* low-density amorphous InGaZnO4 (5.24 g/cm³), O atom (bonded to 1 Ga and 2 Zn at 1.85 to 1.99 Å), defect-free, melt-quenched sample 3: HSE06 on r2SCAN geometries (remark: such values missed their lab check; a learned potential made the glass) C_Q (e²qQ/h) of ¹⁷O 5.22 MHz
* amorphous In-Ga-Zn-O (In:Ga:Zn = 3:1:2), O atom (bonded to 2 Ga and 2 Zn at 1.86 to 2.08 Å), defect-free, melt-quenched sample 2: r2SCAN with semicore states (remark: such values missed their lab check; a learned potential made the glass) C_Q (e²qQ/h) of ¹⁷O -3.34 MHz
* amorphous In2O3, O atom (bonded to 3 In at 2.09 to 2.23 Å), defect-free, quenched sample 1: DFT-r2SCAN (remark: such values missed their lab check; a learned potential made the glass) C_Q (e²qQ/h) of ¹⁷O 2.26 MHz, electric-field-gradient (EFG) asymmetry η 0.78
* amorphous In-Ga-Zn-O (In:Ga:Zn = 1:1:2), O atom (bonded to 1 In and 3 Zn at 1.95 to 2.16 Å), defect-free, melt-quenched sample 6: HSE06 on r2SCAN geometries (remark: such values missed their lab check; a learned potential made the glass) C_Q (e²qQ/h) of ¹⁷O -2.53 MHz
* amorphous In-Ga-Zn-O (In:Ga:Zn = 5:1:3), O atom (bonded to 2 In and 2 Zn; 2.92 Å from the defect) at interstitial H (charge -1; as H on metal; nearest metals In at 1.8 Å, In at 2.3 Å, In at 2.4 Å, Zn at 2.7 Å and In at 3.4 Å): HSE06 on r2SCAN geometries (remark: such values missed their lab check; a learned potential made the glass; usually not the lowest form at this charge; includes a lasting rearrangement of the glass) C_Q (e²qQ/h) of ¹⁷O 1.51 MHz
* amorphous In-Ga-Zn-O (In:Ga:Zn = 3:1:1), O atom (bonded to 2 In, 1 Ga and 1 Zn; 2.90 Å from the defect) at an O vacancy (charge +2; the missing O was bonded to 2 In, 1 Ga and 1 Zn; nearest metals Zn at 2.1 Å, In at 2.4 Å, Ga at 2.5 Å, In at 2.7 Å and Zn at 3.3 Å): DFT-r2SCAN (remark: such values missed their lab check; a learned potential made the glass; includes a lasting rearrangement of the glass) C_Q (e²qQ/h) of ¹⁷O 3.37 MHz, electric-field-gradient (EFG) asymmetry η 0.39
* amorphous In-Zn oxide (In:Zn = 1:1), O atom (bonded to 3 In and 1 Zn; to 2 In and 1 Zn without the defect; 3.49 Å from the defect) at interstitial H (charge +1; as a hydroxyl; nearest metals In at 2.6 Å, In at 2.6 Å, In at 2.7 Å, In at 2.8 Å and In at 2.8 Å): DFT-r2SCAN (remark: such values missed their lab check; a learned potential made the glass; includes a lasting rearrangement of the glass) C_Q (e²qQ/h) of ¹⁷O 2.64 MHz, electric-field-gradient (EFG) asymmetry η 0.80
* amorphous In-Ga-Zn-O (In:Ga:Zn = 2:1:1), O atom (bonded to 3 In and 1 Zn; 3.48 Å from the defect) at an O vacancy holding one H (charge -1; as H on metal; the missing O was bonded to 2 In and 1 Ga; nearest metals Ga at 1.5 Å, In at 1.7 Å, In at 2.3 Å, Ga at 3.8 Å and In at 3.9 Å): HSE06 on r2SCAN geometries (remark: such values missed their lab check; a learned potential made the glass; metals trap two of the electrons, and in HSE06 such forms are almost never as stable as charge +1) C_Q (e²qQ/h) of ¹⁷O -2.24 MHz